DFT results

polar orthorhombic HfO2 (space group 29) with cation-site Er at 12.5% and compensating O vacancies on 3.12% of the O sublattice, stress-free, one quasi-random Hf28Er4O62 cell, lowest unconstrained path found for polarization reversal in 32 formula units
functional: HSE06 on r2SCAN+rVV10 geometries
remark: 4f levels left out
calculated energy gap (at the transition state): 5.65 eV

zinc-blende GaP (space group F-43m), interstitial Ni
functional: r2SCAN meta-GGA
Q_Bader(Ni), q = +1: 0.19 e
Q_Bader(Ni), q = 0: 0.03 e

gaseous TaCl4(NSi2H6)⁻, doublet, anion of: tetrachloro(disilylamido)tantalum
functional: ωB97X-D3(BJ)
minimum center–ligand bond length r(Ta–Cl): 2.353 Å
largest Ta–Cl separation between centre and ligand: 2.422 Å
tantalum–nitrogen distance: 1.971 Å
smallest Cl–Ta–Cl bond angle: 90 °
largest chlorine–tantalum–chlorine bond angle: 179 °
smallest Cl–Ta–N bond angle: 90 °

(0001) face of alpha-quartz SiO2 bearing 9.7 geminal silanols per square nanometer, etch step (*O)SiCl3 + HCl(g) + H2O(g) → *OH + H2O(g) + SiCl4(g) (HCl breaking the last Si-O back bond, with H2O as the proton's relay; once the site has reacted with 1 HCl), 1.44 nm² cell
functional: r2SCAN+rVV10
remark: a lower adsorbed state, with the proton already passed, may exist
ΔE_ZPE, adsorbed reactant to TS: -0.11 eV
zero-point correction ΔE_ZPE to the adsorption energy of the co-adsorbed reactant pair: 0.15 eV